Calculated properties

silicon carbide (space group P6$_{3}$mc), B_C at the (0001) double Shockley stacking fault (2SSF) of type (6,2), 4H, Zhdanov sequence running toward the Si face, q = -1, with respect to the same defect at the bulk cubic site on the polar fault's low-energy side / PBEsol on rescaled r2SCAN geometries (VASP) (remark: not checked against measurements; uncertain by about 0.01 eV from the potential step across the fault) / site energy at 0.9 Å from the fault center toward the cation face (cubic stacking) 0.172 eV / site energy at 1.6 Å from the fault center toward the anion face (cubic stacking) 0.236 eV / site energy at 3.5 Å from the fault center toward the cation face (cubic stacking) 0.109 eV
GaAs (space group F-43m), As on Ga's site at the coherent twin boundary on (111), a rotation twin, charge 0, relative to its site in the bulk / r2SCAN (VASP) (remark: not checked against measurements) / E$_{site}$ (hexagonal stacking, 1.2 Å from the fault midplane toward the anion face) -0.059 eV / site energy at 2.0 Å from the fault center toward the cation face (cubic stacking) -0.123 eV / site energy at 4.5 Å from the fault center toward the anion face (cubic stacking) 0.007 eV / site energy at 5.3 Å from the fault center toward the cation face (cubic stacking) 0.002 eV